| Compound | Space group | Functional | Wavenumber of the lowest-lying optical phonon at the Brillouin zone centre (negative if imaginary) [cm-1] |
|---|---|---|---|
| Sr2Pt2Al3 | C2/m | MACE-MPA-0 (machine-learned potential) | 66.13 |
| Ca-Mg compound Ca4Mg | P-421c | MEAM (force field) | 46.03 |
| Ti-Al compound Ti8Al | I4/mmm | EAM (force field) | 166.0 |
| ordered Mg0.4Cd0.2Zn0.4Se | Imm2 | MACE-MPA-0 (machine-learned potential) | 41.83 |
| LaYSeS | R3m | PET-OMat-S (machine-learned potential) | 113.3 |
| ordered In0.5Al0.5S | Ima2 | PET-MAD-S 1.6 (machine-learned potential) | 35.21 |
| Ru-Fe-Al compound Ru4FeAl5 | P4/mmm | DFT-PBEsol | 88.35 |
| W-Ag compound W6Ag | C2/m | PET-OMat-S (machine-learned potential) | 117.4 |
| Sc-Ag-Zn compound Sc4AgZn5 | P4/mmm | DFT-PBEsol | 66.04 |
| ordered Hf0.5Zr0.5Pd2In | P-6m2 | DFT-PBEsol | 58.01 |
| MnHgTe2 | R-3m | DFT-PBEsol | 36.40 |
| TiTa2Se4 | C2/m | DFT-PBEsol | 89.00 |
| tantalum vanadium tungsten silicide (TaVWSi6) | Fmm2 | DFT-PBEsol | 120.5 |
| Mg-Mo-Ir compound MgMo4Ir5 | P4/mmm | DFT-PBEsol | 54.09 |
| Ti-Co-Al compound Ti3Co2Al3 | P-62m | PET-OMat-S (machine-learned potential) | 153.6 |
| Mg6S5Se | C2/m | SevenNet-0+D3(BJ) (machine-learned potential) | 121.7 |
| Ba-Rh-Ni compound Ba2RhNi | R3m | PET-OMat-S (machine-learned potential) | 49.39 |
| palladium copper phosphide (Pd7CuP2) | I4/mmm | DFT-PBEsol | 63.72 |
| Nb2WTiC4 | R3m | PET-OMAD-S (machine-learned potential) | 78.77 |
| Pt-In compound PtIn4 | P4/nbm | PET-OMat-S (machine-learned potential) | 37.81 |
| Ca-Rh-Ir-Sn compound CaRhIrSn2 | P4/nmm | MACE-MPA-0 (machine-learned potential) | 28.78 |
| Hf-Nb-Ag compound Hf2NbAg | P4/mmm | DFT-PBEsol | 92.69 |
| TiCoAl2 | R-3m | DFT-PBEsol | 79.07 |
| La-Y-Sc compound La4Y4Sc | I4/mmm | PET-MAD-S 1.6 (machine-learned potential) | 51.06 |